[HISS] HfCoSi(001) slab (Pnma, no. 62), 3.5 Å film: calculated band gap = 0.00 eV
[hybrid DFT (HSE06)] V2HfMoO8(100) slab (Cmm2, no. 35), 9.8 Å film (remark: doubtful): electron affinity χ = 5.90 eV
[optB86b-vdW] KHBr2 (I4/mcm, no. 140), Se_Br, 1 in 16: total spin moment ms of the cell = 1 μB, maximum local spin moment = 0.462 μB
[r2SCAN+rVV10] MgCN2 (R-3m, no. 166), Se_Mg, 12.5% Se: calculated largest energy gap near the Fermi level = 1.956 eV, calculated HOMO-LUMO gap = 1.956 eV
[hybrid DFT (HSE06)] Mg5In6Al(001) slab (Immm, no. 71), 13.6 Å film: electronic density of states near the Fermi level (within about 0.2 eV) = 0.371 states/eV per atom
[r2SCAN+D3(BJ)-ATM] Bi3InSe6 (Cmc21), Ga substituting for In, 1 in 4: substitution energy = -0.07 eV
[MACE-MPA-0 (machine-learned potential)] CoGeTe(001) slab (Pbca, no. 61), 16.5 Å film: surface energy σ = 0.43 J/m2
[vdW-DF2] HfPtAl (P-62m), (10-10) surface, 12.3 Å film: electronic density of states near the Fermi level (within about 0.2 eV) = 0.547 states/eV per atom
[vdW-DF] Ti3CrAl2C2 (P3m1, no. 156), Vac_Ti^{0} (site 1 of 3), 32-atom cell (remark: doubtful): total spin moment ms of the cell = 2.346 μB
[SevenNet-0 (machine-learned potential)] La3AgSnS7 (P6_3, no. 173), I_S (site 3 of 3), 1 in 28: substitution energy = 0.45 eV
[r2SCAN+D3(BJ)] ZrS2IBr (P-1, no. 2), isolated sheet, 1 layer: electron affinity χ = 4.54 eV
[DFT (r2SCAN)] RbNaPb2SbAs (Cm): bulk modulus B0 = 22 GPa
[GAM] Rh5Sn3 (Cmmm, no. 65), Pt_Rh (next to 6 Rh and 6 Sn), 1 in 20: electronic density of states near the Fermi level (within about 0.4 eV) = 0.564 states/eV per atom
[PET-OMAD-S (machine-learned potential)] BaSrLa2Ni2O8 (Amm2, no. 38): G_VRH = 51.40 GPa, Hill Young's modulus EH = 136.5 GPa, highest phonon frequency at q = 0 for the cell used in the calculation = 561.2 1/cm, Hill-averaged Poisson ratio = 0.328, polycrystalline longitudinal elastic wave velocity vl = 5.465 km s⁻¹, transverse wave speed cT in a polycrystalline solid = 2.764 km s⁻¹
[HISS] MnCu3Al4(110) slab (P4/mmm, no. 123), 10.3 Å film: near-EF spin polarization = -18.23 %, maximum local spin moment = 4.227 μB
[hybrid DFT (HSE06)] Mg2CuAs2O8 (P-1, no. 2), He_i^{0}, 26-atom cell, from the pure elements: formation enthalpy = 0.72 eV
[HSE06+D3(BJ)] Zr2PtS6 (P-3m1, no. 164): calculated largest energy gap near the Fermi level = 1.215 eV, calculated HOMO-LUMO gap = 1.215 eV
[LDA (VWN)] CdIn2O4 (I4_1/amd, no. 141), Gd_In, 1 in 8: total spin moment ms of the cell = 7 μB, maximum local spin moment = 6.869 μB
[DFT (r2SCAN)] RbGa2F7 (Cmmm, no. 65): conduction-band effective mass = 0.47 m₀
[PET-OMAD-S (machine-learned potential)] Ca4Sb2N (I4/mmm, no. 139): E_f = -1.05 eV atom⁻¹
[OFR2] half-Heusler ErPdSb: electronic density of states near the Fermi level (within about 0.4 eV) = 1.584 states/eV per atom, near-EF spin polarization = -86.66 %, maximum local spin moment = 2.718 μB
[DFT (PBEsol)] Mg4La4N4SO3 (Cm): conduction-band effective mass = 0.43 m₀
[DFT (r2SCAN)] FeIr2Rh, (100) film, about 8 Å thick ({110} on the underlying tetragonal axes), with Co for the outermost Fe: electronic density of states near the Fermi level (within about 0.2 eV) = 0.900 states/eV per atom, near-EF spin polarization = -9.27 %, maximum local spin moment = 3.259 μB
[r2SCAN+SOC] Y2ScIrGa3Ge2 (Amm2): V/N = 18.9 Å^3/atom
[rVV10] Hf2Se3Te (P2/m), neutral Te-on-Se antisite (site 3 of 3), 24-atom cell, from the pure elements: formation enthalpy = 0.85 eV
[DFT (r2SCAN)] SrGa2Te4 (Cccm, no. 66), Ba_Sr, 1 in 4: unit-cell edge length a = 6.779 angstrom, b-axis lattice constant = 11.88 angstrom, lattice parameter c = 11.94 angstrom, mean dopant–neighbour distance over the 8 closest atoms = 3.593 angstrom, ΔV/V (per-atom volumes) = 1.670 %
[HSE12s] Y5GaAl4 (P4/mmm), (110) surface, 5.0 Å film: calculated band gap = 0.00 eV
[DFT (r2SCAN)] SrCaGe (P31m, no. 157): unit-cell edge length a = 8.093 angstrom, lattice parameter c = 4.859 angstrom
[DFT (PBEsol)] Zr5Se5O3 (Cm): V/N = 20.0 Å^3/atom
[rVV10] Sr2TeBr2 (R-3m, no. 166), isolated sheet, 3 layers: ionization energy = 5.91 eV
[DFT (r2SCAN)] TiNi4P2(001) slab (P4_2/mnm, no. 136), 5.3 Å film: surface energy σ = 2.12 J/m2
[hybrid DFT (HSE06)] Mn2VPO7 (Cm), Al substituting for Mn, 1 in 8 (remark: doubtful: the cell isn't fully relaxed): calculated largest energy gap near the Fermi level = 2.418 eV, calculated HOMO-LUMO gap = 2.418 eV, total spin moment ms of the cell = 36 μB, maximum local spin moment = 4.396 μB